At the RPBE ΔSCF on r2SCAN+rVV10 geometries level, a surface W atom (bonded to 10 W, and to C of the adsorbate; 0.1 Å above the adsorbate-free surface's top heavy atom; one of 2 alike) beside intact adsorbed 3-hexyne on bare W(110) slab (at a coverage of 0.88/nm²) (remark: its lab check passed, but had no case like this) shows a core-level W 4f7/2 binding energy (from the Fermi level, calibrated to one measured line) of 31.34 eV and a core-level W 4f7/2 binding-energy shift (relative to the substrate's own line) of -0.05 eV.